First-principles data

rev-vdW-DF2 predicts that solid Zr(C15H39N4Si3)(NHtBu) (C15H39N4Si3 has SMILES C[Si](C)(C)[N-]CCN(CC[N-][Si](C)(C)C)CC[N-][Si](C)(C)C) (molecular crystal, space group Cc, 2 formula units per primitive cell, an ordered model of a disordered crystal) has a mean Zr-N bond length of 2.200 Å, a shortest intermolecular H-H contact of 2.08 Å, a shortest intermolecular C-H contact of 2.88 Å and a shortest intermolecular C-C contact of 3.60 Å.

rev-vdW-DF2 predicts that solid Zr(C14H25N2)2(NEt2)2 (C14H25N2 has SMILES CC(=NC1CCCCC1)[N-]C1CCCCC1) (molecular crystal, space group P21/c, 4 formula units per primitive cell) has a mean Zr-N bond length of 2.235 Å, a shortest intermolecular H-H contact of 2.04 Å, a shortest intermolecular C-H contact of 2.73 Å and a shortest intermolecular C-C contact of 3.56 Å.

rev-vdW-DF2 gives solid Zr(C17H33N2Si2)(Me) (C17H33N2Si2 has SMILES CC(C)(C)[N-][Si](C)(C)c1cc[c-]([Si](C)(C)[N-]C(C)(C)C)c1) (molecular crystal, space group P21/c, 4 formula units per primitive cell) a mean Zr-N bond length of 2.128 Å, a mean Zr-C bond length of 2.441 Å, a shortest intermolecular C-C contact of 3.09 Å, a shortest intermolecular C-H contact of 2.72 Å and a shortest intermolecular H-H contact of 2.23 Å.

rev-vdW-DF2 predicts that solid Zr(C14H25N2)2(NMe2)2 (C14H25N2 has SMILES CC(=NC1CCCCC1)[N-]C1CCCCC1) (molecular crystal, space group P21/c, 4 formula units per primitive cell) has a mean Zr-N bond length of 2.232 Å, a shortest intermolecular H-H contact of 2.00 Å, a shortest intermolecular C-H contact of 2.81 Å and a shortest intermolecular C-C contact of 3.69 Å.